First-principles data

the ruthenium bismuth oxide Ru2BiO6 [P-31m] (biaxial ε∥ = +2%, (0001) plane) was studied in OFR2, where its power reflection coefficient at 589 nm equals 22.43 %, its real refractive index (589 nm) equals 2.553, its extinction coefficient at 589 nm equals 0.735, its real refractive index (193 nm) equals 2.027 and its extinction coefficient at 193 nm equals 1.583.

AlTeS [P21/c] (on the lattice of InTeS) was studied in PBEsol, where its power reflection coefficient at 589 nm equals 26.07 %, its real refractive index (589 nm) equals 1.545, its extinction coefficient at 589 nm equals 1.372, its real refractive index (193 nm) equals 1.740 and its extinction coefficient at 193 nm equals 2.131.

Within PBEsol, Sr3TiFe2O9 [P4/mmm] (remark: doubtful: two programs disagree under PBEsol) is found to have a power reflection coefficient at 589 nm of 36.25 % and an extinction coefficient at 589 nm of 1.880.

Within mTASK, S2SeSn5Te2 [I4mm] (lattice fixed to that of Ge5S2SeTe2) is found to have a power reflection coefficient at 589 nm of 60.30 %, a real refractive index (589 nm) of 4.606, an extinction coefficient at 589 nm of 3.870, a real refractive index (193 nm) of 1.024 and an extinction coefficient at 193 nm of 2.079.

Within TASK, VPt8 [I4/mmm] is found to have a power reflection coefficient at 589 nm of 76.05 %, a real refractive index (589 nm) of 2.614, an extinction coefficient at 589 nm of 5.531, a real refractive index (193 nm) of 1.185 and an extinction coefficient at 193 nm of 1.667.

SrCaFePbO6 [F-43m] was studied in BEEF-vdW, where its power reflection coefficient at 589 nm equals 45.56 %, its real refractive index (589 nm) equals 2.143, its extinction coefficient at 589 nm equals 2.422, its real refractive index (193 nm) equals 1.495 and its extinction coefficient at 193 nm equals 1.211.

Within PBEsol, the Ru-Pd-Ni compound Ru4Pd4Ni [I4/mmm] is found to have a power reflection coefficient at 589 nm of 77.66 %, a real refractive index (589 nm) of 2.635, a real refractive index (193 nm) of 0.790 and an extinction coefficient at 193 nm of 2.105.

Within r²SCAN, CaFeO6Sb2 [R3] is found to have a power reflection coefficient at 589 nm of 13.89 %, a real refractive index (589 nm) of 2.164, an extinction coefficient at 589 nm of 0.203, a real refractive index (193 nm) of 2.134 and an extinction coefficient at 193 nm of 0.959.

Within mBEEF, A15 Cr3Ge is found to have a power reflection coefficient at 589 nm of 66.56 %, a real refractive index (589 nm) of 4.384, an extinction coefficient at 589 nm of 4.843, a real refractive index (193 nm) of 1.699 and an extinction coefficient at 193 nm of 2.039.

Within r²SCAN, Al2AsBa4Ge2P [Pm] (remark: doubtful) is found to have a power reflection coefficient at 589 nm of 39.92 %, a real refractive index (589 nm) of 3.752, an extinction coefficient at 589 nm of 1.549 and a real refractive index (193 nm) of 1.270.

Within LAK, Cd2SSn2Te3 [P4mm] (lattice fixed to that of Pb2Sn2STe3) is found to have a power reflection coefficient at 589 nm of 42.00 %, a real refractive index (589 nm) of 3.430, a real refractive index (193 nm) of 1.160 and an extinction coefficient at 193 nm of 1.583.

Ca2OsBiO6 [R-3] was studied in PBEsol (remark: doubtful: the cell isn't fully relaxed), where its power reflection coefficient at 589 nm equals 24.88 %, its real refractive index (589 nm) equals 2.842, its extinction coefficient at 589 nm equals 0.610, its real refractive index (193 nm) equals 1.932 and its extinction coefficient at 193 nm equals 1.124.